DFT results

CdZnSSe (space group Pmm2), at 1.5 GPa / GGA-PBEsol / lowest zone-center optical phonon frequency (negative if imaginary): 55.99 cm-1
FeCl$_{2}$, 2D sheet / WC / mean density of states in a window of roughly ±0.2 eV centred on E$_{F}$: 0.805 states/eV per atom / spin polarization near the Fermi level: -100 % / largest on-site spin moment: 3.482 Bohr magnetons
Al$_{3}$PAs$_{2}$ (space group I$\bar{4}$m2), uniaxial strain ε = +2.4% along [001] / GGA-PBE / average Poisson strain: -0.742 %
Hg2Mg5S6Te (space group R3m) / PET-OMat-S (machine-learned potential) / shear modulus (VRH average): 17.21 GPa / isotropic Young's modulus in the Voigt–Reuss–Hill (VRH) scheme: 46.23 GPa / C$_{11}$: 77.33 GPa / C$_{12}$: 37.58 GPa / C$_{13}$: 32.18 GPa / C$_{33}$: 83.64 GPa
Ca2PbSnO6 (space group I4/m), at 6 GPa / HSE06@PBE / calculated min. direct gap: 2.623 eV
BiGa$_{2}$AlP$_{4}$ (space group Pm) / GGA-PBE / formation energy from the elements: -0.19 eV per atom
BaPbSn$_{2}$O$_{6}$ (space group Fm$\bar{3}$m) / GGA-PBE / calculated energy gap: 0.68 eV
TiPdSi$_{4}$ (space group R$\bar{3}$m) / GGA-PBE / mean density of states in a window of roughly ±0.2 eV centred on E$_{F}$: 0.307 states/eV per atom